Formula & Space group & Functional & ΔE$_f$ [eV atom⁻¹] \\
\hline
FrLiMgTeSe & C222$_1$, #20 & GGA-PBEsol & -1.15 \\